the reaction SiH2Br* → SiHBr* + H* on Si-terminated C54-TiSi2(111) by optB88-vdW//rev-vdW-DF2 (remark: the same calculation in rev-vdW-DF2 missed its lab check) -> E_TS − E_IS, with the adsorbed reactant as initial state 0.27 eV